Compound	Symmetry	Theory	Minimum energy spacing between the highest and second-highest valence bands near the band edge [eV]	Minimum eigenvalue of the hole effective-mass tensor [m₀]	Maximum eigenvalue of the hole effective-mass tensor [m₀]	Depth of the highest opposite-spin valence state below the valence band maximum [eV]	Splitting between the top two valence bands at the VBM [eV]
monoclinic lithium protactinium sulfide (Li₃PaS₄)	No. 13	r2SCAN+rVV10	0.00	1.00	8.49	0.00	0.16